First-principles data

SiMe4 adsorbed on amorphous HfO2 with 6.7 F per nm², coverage 0.84 per nm², intact | r2SCAN+rVV10 (remark: one small patch, and a learned potential made the glass; the surface is metastable, as it has a lower form) | shortest bond from adsorbate C to surface Hf: 2.94 Å | maximum change in Si–C bond length upon adsorption: 0.021 Å